Computed values

Formula  Space group  Theory  Remark  Energy of mixing from SnSiC2 and GeSiC2 in the R3m structure [meV/atom]
SnGeSi2C4  Pm  PBEsol+D3  doubtful: it includes the strain energy of another functional's geometry  20.81